Task: estimate the PBEsol result for CaLaBi (Cmm2) (superlattice with 2/2 periodicity).
Answer: mean separation ⟨d⟩ between calcium and its 5 closest neighbors 3.366 angstrom